Task: estimate the harmonic transition-state theory on optB88-vdW//rev-vdW-DF2 result for the reaction MoH2Cp2* → MoHCp2* + H* on Mo(321) precovered with 10.8 O per nm² (1.67 nm² cell) (remark: the same calculation in rev-vdW-DF2 missed its lab check on clean surfaces' barriers; no saddle, as the path falls straight to the products; may be too fast, as any rise to the separated fragments isn't counted).
Answer: log10 γ (reaction probability per gas-phase collision with the surface, no blocking by the layer, 300 °C) 0.0